Simulation summary

When ordered Si₀.₅Ge₈.₅C (Cm) (middle pair) is calculated with GFN1-xTB (tight binding), the density of states within about 0.4 eV of the Fermi energy is 0.180 states/eV per atom.

We ran DFT-r2SCAN on Br at the S position in TiCu₂AgS₄ (I4̄2m) (1 in 16) and found that its density of states within about 0.4 eV of the Fermi energy is 0.605 states/eV per atom.

When a neutral B-on-Se antisite defect (5-fold site) in Hf₃BSe₃ (P2₁/m) (28-atom cell) is calculated with DFT-r2SCAN (remark: doubtful: the average over energy may be far from the value at the Fermi level itself, and can even change the other way), the density of states within about 0.4 eV of the Fermi energy is 0.234 states/eV per atom.

We ran DFT-HSE06 on Ga₃Mg (Pm3̄m) (remark: doubtful) and found that its density of states within about 0.4 eV of the Fermi energy is 0.336 states/eV per atom.

We ran DFT-r2SCAN on CaPtAuAl2 (Fmm2) and found that its density of states within about 0.4 eV of the Fermi energy is 0.452 states/eV per atom, its polycrystalline shear modulus in the Voigt-Reuss-Hill approximation is 27.30 GPa, its isotropic Young's modulus in the Voigt–Reuss–Hill (VRH) scheme is 74.82 GPa, its Poisson's ratio (Hill) is 0.370, its longitudinal sound velocity v_l (polycrystalline) is 4.004 km s⁻¹ and its S-wave velocity of the polycrystalline material is 1.817 km s⁻¹.

When Cu at the Ta position (site 1 of 2) in 6R-TaS₂ (1 in 8) is calculated with r2SCAN+rVV10, the density of states within about 0.4 eV of the Fermi energy is 0.481 states/eV per atom.

When Ir substituting for Co in V6RuCo (Pm-3) (1 in 4) is calculated with r2SCAN+rVV10, the density of states within about 0.4 eV of the Fermi energy is 0.797 states/eV per atom.

When As substituting for Mn in MnN (I4/mmm) (1 in 16) is calculated with DFT-PBEsol, the density of states within about 0.4 eV of the Fermi energy is 0.546 states/eV per atom, the spin polarization near the Fermi level is -2.01 %, the net spin magnetisation per cell is 3.084 Bohr magnetons and the maximum local spin moment is 2.810 Bohr magnetons.

When N substituting for C (site 2 of 5) in TiSi3TaC5 (P3m1) (1 in 20) is calculated with DFT-HSE06, the density of states within about 0.4 eV of the Fermi energy is 0.130 states/eV per atom.

We ran DFT-r2SCAN on Ni₅GeSi (P4/mmm) and found that its density of states within about 0.4 eV of the Fermi energy is 0.448 states/eV per atom.

We ran vdW-DF3-opt1 on Pd₇SiAl₈ (Fd3̄m) (far pair) and found that its density of states within about 0.4 eV of the Fermi energy is 0.274 states/eV per atom.

When Pt₂NiI₉ (P321) is calculated with OFR2, the density of states within about 0.4 eV of the Fermi energy is 0.642 states/eV per atom, the spin polarization near the Fermi level is -24.74 % and the maximum local spin moment is 0.908 Bohr magnetons.